DFT results

CGeO2Si [C222_1] by optB88-vdW (remark: doubtful: it includes the strain energy of another functional's geometry) => heat of formation -1.14 eV per atom
Co3Mn [Pm-3m] by DFT-PBE (remark: doubtful: the run may have ended in a false, metastable or unconverged electronic or spin state) => heat of formation 0.16 eV per atom